* Au<sub>5</sub>Ag<sub>2</sub>Cu(100) surface (I4/mmm), 4.0 Å film: r2SCAN meta-GGA work function 5.01 eV
* La3CSb (P63/mmc), (10-10) surface, 12.1 Å film: r2SCAN meta-GGA work function 2.99 eV
* SrGe<sub>2</sub>As<sub>2</sub>, neutral point defect V<sub>Sr</sub> in a sheet, 35-atom cell: DFT-LDA (remark: doubtful) work function 4.91 eV
* marcasite-type ruthenium dinitride(001) surface, 6.7 Å film: r2SCAN+SOC work function 3.91 eV